Simulation summary

1. InP (space group No. 216), O(i) diffusion, zinc-blende, neutral: hybrid DFT (HSE06) migration barrier in all three dimensions 2.48 eV
2. CuAu-ordered Ga2AsP, gallium diffusion via vacancies, ion charge: 3, path: the easiest: HSE06 on a learned potential's paths diffusion energy barrier 1.97 eV
3. Si, Cl migration by the interstitial mechanism, diamond-cubic, charge +1: RPA+ on HSE06's orbitals (remark: The program warned of excitonic_instability at the lowest form or on the highest hop, so an electronic state may not be the lowest; At the highest saddle the closed shell isn't the lowest electronic state; HSE06's gap at that k-point is only 0.25 eV in one structure, and the RPA is unsure at small gaps; The program warned of excitonic_instability; not checked against measurements) migration energy for three-dimensional diffusion 2.24 eV
4. GeO2 (space group P3121), Ru migration by the interstitial mechanism, α-quartz, charge +1, unpaired electrons: 3: hybrid DFT (HSE06) barrier to migration in the [0 0 1] direction 0.22 eV